Simulation summary

## orthorhombic VWZr in Imma
r2SCAN+rVV10 results
bulk modulus K: 183 GPa

## tetragonal Hf3Si4Zr2 in P4_12_12
r2SCAN results
bulk modulus K: 149 GPa

## tetragonal Ge2LaNb2 in I4/mmm
r2SCAN results
bulk modulus K: 118 GPa

## BaCaMg2P2F2 in P4/nmm
r2SCAN results
bulk modulus K: 56 GPa

## tetragonal BCsO6Si2 in I4_1/acd
r2SCAN results
bulk modulus K: 94 GPa

## orthorhombic Hf3NZr6 in Cmc2_1
r2SCAN results
bulk modulus K: 111 GPa

## tetragonal BCu3Se4 in I-42m
r2SCAN+rVV10 results
bulk modulus K: 89 GPa

## monoclinic NaYP2O7 (sodium yttrium diphosphate) in P2_1
r2SCAN results
bulk modulus K: 36 GPa

## orthorhombic Si4Ti3 in Cmcm
r2SCAN results
bulk modulus K: 142 GPa

## trigonal O15Sr5Ta4 in P-3c1
r2SCAN results
bulk modulus K: 136 GPa

## orthorhombic cesium orthomolybdate
r2SCAN results
bulk modulus K: 22 GPa

## tetragonal Hg2STe in I-42d
r2SCAN+rVV10 results
bulk modulus K: 51 GPa